With DFT-r2SCAN, we obtain for BaZr2As2O in No. 123 a C_abs/V of a small sphere in water (400–700 nm) of 11 μm²/μm³ and a C_abs/V of a small sphere in water (700–1350 nm) of 8.8 μm²/μm³.